First-principles data

When the (100) surface plane of Sr7GeN6 in Pbcn (Sr termination above Sr and N) is calculated with r2SCAN, the calculated energy gap at the surface is 0.60 eV. When PtRhSe4 in P2/m is calculated with r2SCAN+rVV10, the density of states at the Fermi level with spin-orbit coupling is 0.25 per eV per atom. We ran r2SCAN+rVV10 with HSE06 band edges on Cd vacancy in CaAl2Si2-type BaCd2As2 in P-3m1 (in the growth that favours it most) and found that its ΔE_f(q = +2) with the Fermi energy at the VBM is 2.26 eV, its ΔE_f(q = 0) with the Fermi energy at the VBM is 1.94 eV, its ΔE_f(q = -1) with the Fermi energy at the VBM is 1.95 eV and its ΔE_f(q = -2) with the Fermi energy at the VBM is 2.00 eV. We ran HSE06 on the (120) surface plane of Cu2MnSiS4 in Pmn21 (CuS termination above MnS and S, from the bulk band edges) and found that its ionization potential (IP) is 5.82 eV. When the (100) surface plane of Nb2O2F3 in C2/c (a half-occupied layer of F termination above F and Nb, from the bulk band edges) is calculated with r2SCAN, the ionization potential (IP) is 5.62 eV. When substitutional Li on the Sr site (LiSr) in Sr2O(CN2) in R-3m is calculated with r2SCAN with HSE06 band edges (remark: further charges may be stable), the acceptor level (0/-1) above E_v is 0.93 eV and the acceptor level (0/-1) below E_c is 3.99 eV. When the (001) surface plane of CaCo2As2 in I4/mmm (a half-occupied layer of Ca termination above As) is calculated with r2SCAN, the surface energy per unit area is 0.84 J m-2. We ran r2SCAN+rVV10 with HSE06 band edges on substitutional Mg on the Bi site (MgBi) in orthorhombic Bi2S3 (4c lattice site at (0.34, 0.25, 0.97) in reduced coordinates) and found that its transition level (+1/-1) above E_v is 0.64 eV and its transition level (+1/-1) below E_c is 1.35 eV. When a neutral missing Rh atom (VRh) in TaRh2 in Pnma (4c site (0.06, 0.25, 0.78), under Rh-rich conditions) is calculated with r2SCAN, the formation energy E_f is 2.17 eV. When the (110) surface plane of LiDyP4O12 in C2/c (a half-occupied layer of P2O4 termination above O, from the bulk band edges) is calculated with HSE06 (remark: 4f levels left out), the CBM depth below vacuum is 1.40 eV. We ran r2SCAN on B on Al's site next to Zr on Al's site in wurtzite AlN in P63mc and found that its lowest energy found relative to the nearest-neighbour configuration for defects 4.37 Å apart in charge state +1 is 0.14 eV. We ran r2SCAN+rVV10 with HSE06 band edges on substitutional S on the F site (SF) in CH10AlFN2O6P2 in Cmcm and found that its acceptor level (0/-1) above E_v is 3.65 eV and its acceptor level (0/-1) below E_c is 3.69 eV.